DFT results

According to TASK on r²SCAN geometries, Be-doped 4H-SiC (P6₃mc, 1.3×10²¹ cm⁻³, 2.78% of C sites substituted) (periodic array of neutral dopants, site beside 4 Si (quasi-cubic), at the undoped r2SCAN lattice, site symmetry 3m, no spin-orbit coupling) (remark: not checked against measurements; another form is close in energy, and other methods may prefer it) has a doping-induced shift of the lowest sublevel of the split Ec (minority spin, ↓) of 0.112 eV, a weight of the conduction band minimum (CBM) state in its lowest split level, minority spin of 72 %, an energy of the second-lowest minority-spin CBM-derived level relative to the undoped CBM of 0.339 eV and a share of the conduction-band-edge spectral weight in its second-lowest split component (minority spin) of 22 %.